r2SCAN meta-GGA run on tetragonal Co2PdSi2 (space group P4/mbm, No. 127) finished: net magnetic moment μ = 0.00 μB per atom
r2SCAN meta-GGA run on monoclinic Ca3HfSi2O9 (space group P21/c, No. 14) finished: slope of Eg versus pressure = 35.5 meV/GPa, computed change in band gap per unit volumetric strain = -4.08 eV, computed direct-gap volume deformation potential aV = -4.43 eV, inverse volume compressibility = 115 GPa
r²SCAN+SOC run on tetragonal KCO (space group I4/mmm, No. 139) finished: VB spin splitting = 0.00 meV, valence-band spin-splitting coefficient α = 0.00 eV Å, spin-orbit-induced spin splitting in the conduction band = 0.00 meV, linear spin-splitting coefficient of the conduction band = 0.00 eV Å
r2SCAN meta-GGA run on tetragonal LaYSn6 (space group P4/mmm, No. 123) finished: formation energy from the elements = -0.48 eV per atom
r2SCAN meta-GGA run on tetragonal Sc2NiRu (space group P4/mmm, No. 123) finished: average volume per atom = 15.9 Å^3/atom
r²SCAN+rVV10 shifted to the HSE06 gap run on triclinic C14H14N2O4Zn (space group P-1, No. 2) finished: refractive index n (λ → ∞) = 1.72, ε∞ = 2.97, refractive index at 589 nm = 1.76, long-wavelength Δn = 0.302, Δn at 589 nm = 0.344, νd = 25
r2SCAN meta-GGA run on MgAu6In (space group I4/mmm) finished: total DOS at the Fermi energy calculated with SOC = 0.34 per eV per atom
r2SCAN meta-GGA run on orthorhombic Cu4TeSe3 (space group Pmn21, No. 31) finished: total DOS at the Fermi energy calculated with SOC = 0.70 per eV per atom
r2SCAN meta-GGA run on monoclinic K2Mg2Nb4O13 (space group C2/m, No. 12) finished: hull distance = 12 meV per atom, energy of cohesion = 6.11 eV per atom, calculated density = 4.06 g/cm^3
r2SCAN meta-GGA run on tetragonal CaRuIrP2 (space group I-4m2, No. 119) finished: partial DOS of Ca 3d states at EF per eV and Ca atom = 0.24, partial DOS of Ru 4d states at EF per eV and Ru atom = 0.37, partial DOS of Ir 5d states at EF per eV and Ir atom = 0.24, partial DOS of P 3p states at EF per eV and P atom = 0.16
r2SCAN meta-GGA run on orthorhombic ZrGaGe (space group Cmcm, No. 63) finished: EFG Vzz (Zr) = -0.84 ×10²¹ V/m², EFG asymmetry parameter η at the Zr site = 0.79, magnitude of CQ(Zr) = 3.58 MHz, Zr NQR frequency ν_NQR (highest line) = 0.981 MHz, EFG Vzz (Ga) = -2.98 ×10²¹ V/m², EFG asymmetry parameter η at the Ga site = 0.35
HSE06 hybrid DFT run on monoclinic Tl3Sm2ErSe6 (space group C2/m, No. 12) (remark: 4f levels left out) finished: computed Eg = 1.69 eV
r²SCAN shifted to the HSE06 gap run on trigonal chromium(III) sulfide finished: refractive index n (λ → ∞) = 3.29, ε∞ = 10.8, refractive index at 589 nm = 4.00, long-wavelength Δn = 0.022, Δn at 589 nm = 0.003, energy at which direct absorption first reaches 1 per micrometre = 1.38 eV
r2SCAN meta-GGA run on HfMn6Co6 (space group Immm) finished: abs(m_spin) on Hf (SOC) = 0.55 Bohr magnetons, abs(m_spin) on Co (SOC) = 1.86 Bohr magnetons, total spin magnetic moment with spin-orbit coupling = 30.37 μB per formula unit
r2SCAN meta-GGA run on monoclinic KAgHfS3 (space group P21/m, No. 11) finished: mean K Bader volume = 21.5 Å^3, mean Ag Bader volume = 18.4 Å^3, mean Hf Bader volume = 12.4 Å^3, mean S Bader volume = 29.5 Å^3
r2SCAN meta-GGA run on hexagonal La3NiGa5 (space group P-62m, No. 189) finished: DOS at the Fermi level = 0.52 per eV per atom
r²SCAN+rVV10 run on AgMgSnSe4 (space group Imma) finished: stiffness matrix element C11 = 111 GPa, stiffness matrix element C12 = 52.7 GPa, stiffness matrix element C13 = 36.0 GPa, stiffness matrix element C22 = 87.3 GPa, stiffness matrix element C23 = 38.1 GPa, stiffness matrix element C33 = 38.1 GPa
r²SCAN+U run on K4Np3MoO12 (space group C2/m) finished: hull distance = 123 meV per atom, calculated density = 6.44 g/cm^3
r²SCAN+rVV10 run on monoclinic PTeSe3 (space group P21/c, No. 14) finished: formation energy from the elements = 0.00 eV per atom
HSE06 hybrid DFT run on monoclinic Ca2Ta2VO8 (space group C2/c, No. 15) finished: computed Eg = 2.70 eV
r²SCAN+rVV10 run on triclinic CuC12N4H8Br2 (space group P-1, No. 2) finished: 1s-projected electron count per H site in the occupied bands = 0.7, normalized first moment of the occupied H 1s projected density of states about the VBM = -6.60 eV, 4p-projected electron count per Br site in the occupied bands = 5.6, normalized first moment of the occupied Br 4p projected density of states about the VBM = -1.18 eV
r2SCAN meta-GGA run on rhombohedral RaAgF6 (space group R-3m, No. 166) finished: average volume per atom = 15.6 Å^3/atom
r2SCAN meta-GGA run on monoclinic Li2ScPuSe4 (space group P2/m, No. 10) finished: Sc magnetic moment = 0.03 Bohr magnetons, Pu magnetic moment = 4.77 Bohr magnetons
r²SCAN+rVV10 shifted to the HSE06 gap run on monoclinic Rb2Li2ZrSe4 (space group C2/m, No. 12) finished: computed energy difference ΔE (absorption onset minus band gap) = 0.08 eV, energy at which direct absorption first reaches 10 per micrometre = 2.95 eV, direct optical absorption coefficient α at λ = 589 nm = 5.2 per μm, limiting efficiency of a 0.5-micrometre-thick solar cell based on the direct absorption spectrum = 26.0 %